* ordered K₀.₅Na₁.₅TeO₃ [P3̄, No. 147]: r²SCAN (remark: doubtful: the cell and its end members may not have kept one structure) alloy formation enthalpy from the P3̄ parent compounds K₂TeO₃ and Na₂TeO₃ 29.92 meV atom⁻¹
* K3NaTe2O6 [P-3]: MS2 (remark: doubtful: it includes the strain energy of another functional's geometry) alloy formation enthalpy from the P3̄ parent compounds K₂TeO₃ and Na₂TeO₃ 12.15 meV atom⁻¹